r2SCAN run on LiMo₃Se₃ (lithium molybdenum selenide) in C2/m finished: net moment = 0.00 μB per atom
PBE run on NiDyB₄ in Cmmm finished: energy of formation = -0.54 eV per atom
r2SCAN run on HgY₂Te₄ in Pm finished: volume = 36.0 Å³ per atom
r2SCAN run on NaSnAs in P63mc finished: energy of formation = -0.42 eV per atom
PBE run on EuIr2B2 in Fddd finished: shear modulus = 62 GPa, Young's modulus = 167 GPa
r2SCAN run on Cu₂GdRb₃S₄ in R-3m finished: density = 4.42 g/cm³, energy above competing phases = 37 meV/atom, cohesive energy = 3.91 eV/atom
r2SCAN run on Ni₄ScCe in F-43m finished: density = 8.11 g/cm³, cohesive energy = 4.81 eV/atom, states at Fermi level = 1.08 per eV per atom
HSE06 run on CdBaO₂ in P4/mmm finished: calculated band gap = 0.00 eV